Simulation summary

wurtzite BP(10-10) surface, 8.3 Å slab
functional: r2SCAN meta-GGA
ionization potential (IP): 5.30 eV

Y3TaO7 (Cmcm), Mo substituting for Ta, 1 in 4
functional: HSE06 hybrid DFT
remark: doubtful
theoretical maximum gap around the Fermi energy: 2.093 eV

Pt₂Pd₅(001) surface (C2/m), 6.1 Å slab
functional: BEEF-vdW
work function Φ: 5.03 eV

HfZrTi₂S₈ (P2/m)
functional: rev-vdW-DF2
onset energy of strong light absorption (abs. coeff. 10/μm): 1.094 eV
R at 589 nm: 47.96 %
RI at 589 nm: 2.914
589 nm extinction coefficient: 2.660
RI at 193 nm: 1.800
193 nm extinction coefficient: 1.771

Ag₂CuSbS₄ (I-42m), Te-on-S substitution, 1 out of 16
functional: r2SCAN meta-GGA
substitution energy E_sub: 0.58 eV

CdCN₂ (R-3m), Mn-on-Cd substitution, 1 out of 13
functional: DFT-LDA
remark: doubtful: it includes the strain energy of another functional's geometry
substitution energy E_sub: 0.41 eV

NbWB(001) surface (Cmcm), 7.9 Å slab
functional: GGA-PBEsol
E_surf: 3.98 J/m2

vysotskite (PdS) (P4₂/m), Cl-on-S substitution, 1 out of 16
functional: r2SCAN meta-GGA
substitution energy E_sub: 0.38 eV

Mg2MnGaN4 (Pmn21), neutral N vacancy (site 2 of 3), 32-atom cell
functional: GGA-PBEsol
M_tot per cell: 9 Bohr magnetons
maximum atom-resolved spin moment: 2.064 Bohr magnetons

Pb₂SnSTe₂(11-20) surface (P-3m1), 4.4 Å slab
functional: HSEsol
theoretical bandgap: 1.64 eV

HgZnS₂(010) surface (Cm), 7.9 Å slab
functional: HSE06 hybrid DFT
CBM depth below vacuum: 4.11 eV

Au2SnSb (R3m), (11-20) surface, 10.3 Å film
functional: HSE06 hybrid DFT
remark: doubtful: it includes the strain energy of another functional's geometry
E_surf: 0.34 J/m2

KRhSe₂ (R-3m)
functional: TASK
theoretical direct band gap: 1.495 eV

PtB (R-3m), Pd substituting for Pt, 1 in 14
functional: r2SCAN meta-GGA
substitution energy E_sub: 0.27 eV

Si₆C₅Ge (Pm), neutral C monovacancy (site 3 of 5), 24 atoms per supercell
functional: r2SCAN-L
near-Fermi-level density of states (DOS, window half-width ≈ 0.4 eV): 0.113 states/eV per atom

CaYRhGa (Amm2)
functional: GGA-PBEsol
bulk modulus: 64 GPa

Ca₂LaIn₉ (P4/mmm), Sc-on-Ca substitution, 1 out of 4
functional: HSE12
near-Fermi-level density of states (DOS, window half-width ≈ 0.4 eV): 0.397 states/eV per atom

Y₂CS (R-3m), P-on-C substitution, 1 out of 7
functional: GGA-PBEsol
substitution energy E_sub: -2.40 eV

Sc₃RuAg₂(110) surface (P4/mmm), 9.2 Å slab
functional: AM05
work function Φ: 3.14 eV

TlCuBiCl₆(100) surface (C2), 3.5 Å slab
functional: DFT-LDA
maximum atom-resolved spin moment: 0.448 Bohr magnetons

In₅GaP₂Sb₄ (Cm)
functional: r2SCAN meta-GGA
average volume per atom: 30.8 Å^3/atom

BaIrIn2 (R3m), Sn substituting for In (site 2 of 2), 1 in 16
functional: GGA-PBEsol
near-Fermi-level density of states (DOS, window half-width ≈ 0.4 eV): 0.547 states/eV per atom

Zn3P2O8 (P-1)
functional: GGA-PBEsol
direction-averaged hole mass m_h (harmonic mean): 1.721 mₑ
50th-percentile optical transition energy: 10.76 eV

Ca₆HfS₈ (Fm-3m), neutral Ca monovacancy, 30 atoms per supercell
functional: HSE06 hybrid DFT
remark: doubtful: the moment doesn't fit the electron count, so bands are partly filled on this k-mesh
theoretical maximum gap around the Fermi energy: 2.922 eV
theoretical energy separation between the highest filled and lowest empty states: 0.000 eV
M_tot per cell: 0.500 Bohr magnetons
maximum atom-resolved spin moment: 0.111 Bohr magnetons